First-principles data

Crystal  System  Functional  Remark  Energy of the transition state less that on the clean surface, both relative to the gas [eV]
dissociation of adsorbed MoOCl$_4$ into adsorbed MoCl$_4$ and O on NH-precovered Mo(321) (10.8 NH per nm²)  A = 1.11 nm²  r2SCAN+rVV10//rev-vdW-DF2  the same calculation in rev-vdW-DF2 missed its lab check on clean surfaces' barriers; the layer rearranges into a higher form than its reference, and a lower one may exist; only an estimate, as no saddle converged; the clean surface's value is doubtful  3.33
reaction Rh(MeCp)* → Rh(cyclo[C(CH2)CHCHCHCH])* + H* on Rh(211) precovered with 5.6 O per nm²  A = 1.07 nm²  optB88-vdW//rev-vdW-DF2  the same calculation in rev-vdW-DF2 missed its lab check on clean surfaces' barriers; the search may have missed a lower arrangement of the layer; it binds differently on the clean surface  0.79